Simulation summary

[r2SCAN+rVV10] CoAl2O4 (100) covered by TiN (100) (remark: this method failed a lab check: work of separation): work of separation = 2.38 J/m²
[r2SCAN+rVV10] F-43m BAs(110) on F-43m ZnS(110): work of separation = 0.655 J/m², shortest distance across = 1.95 Å, interface dipole = 0.357 eV
[r2SCAN+rVV10] LaSeF (10-12) covered by Ta3B2 (111), lattice match 2 (remark: this method failed a lab check: work of separation): work of separation = 1.90 J/m²
[r2SCAN+rVV10] Al4CO4 (110) covered by Ti (0001), lattice match 2 (remark: this method failed a lab check: work of separation): work of separation = 2.10 J/m²